{"compound": "monoclinic Y2Sc2AlInN6", "space_group": "P2/m, no. 10", "system": "-3% biaxial strain in the (001) plane", "method": "DFT (r2SCAN)", "distance from nitrogen to the furthest atom in its first coordination sphere [angstrom]": 2.361, "out-of-plane strain ε⊥ for the (001) orientation [%]": 1.439}
{"compound": "cubic B4PN3", "space_group": "P-43m, no. 215", "method": "DFT-PBEsol", "lowest zone-centre optic mode frequency (negative when imaginary) [cm^-1]": 476.0, "direction-averaged optical dielectric constant": 6.175, "isotropically averaged refractive index n(λ → ∞)": 2.485, "optical anisotropy Δn (ne − no)": 0.000}
{"compound": "tetragonal ZrTiN2", "space_group": "P4/mmm, no. 123", "system": "at 3 GPa", "method": "DFT-PBE", "calculated electronic band gap [eV]": 0.0}
{"compound": "indium monosulfide (InS)", "system": "ultrathin sheet, on the lattice of InSe", "method": "PW91", "CBM depth below vacuum [eV]": 5.2}
{"compound": "rhombohedral BiSbSeTe2", "space_group": "R3m, no. 160", "system": "+3.6% biaxial strain in the (0001) plane, other dimensions held", "method": "PBE+D3(BJ)", "elastic strain energy [meV/atom]": 23.37, "mean in-plane stress (negative in compression) [GPa]": 3.135}
{"compound": "rhombohedral Fe2Ni3", "space_group": "R-3m, no. 166", "system": "+1.5% biaxial strain in the (0001) plane, other dimensions held", "method": "DFT-PBEsol", "calculated electronic band gap [eV]": 0.0}
{"compound": "trigonal La2YLuO6", "space_group": "P3m1, no. 156", "system": "-1% biaxial strain in the (0001) plane", "method": "DFT-PBE", "calculated electronic band gap [eV]": 3.4}
{"compound": "cubic Cs2PtAuO6", "space_group": "Fm-3m, no. 225", "method": "DFT-PBEsol", "mean density of states in a window of roughly ±0.2 eV centred on EF [states/eV per atom]": 1.222}